Q: What does RPBE//rev-vdW-DF2 give for the splitting of surface-bound N₂H₄ into surface-bound NH₂NH and one H adatom on Ru(0001) with C6H5C2H5 preadsorbed at an areal density of 1.3 nm⁻² (1.59 nm² cell, PhEt: ethylbenzene) (remark: the clean surface's cell may differ in width)?
A: The transition-state energy relative to that on the clean surface, both referenced to the gas phase is 0.57 eV.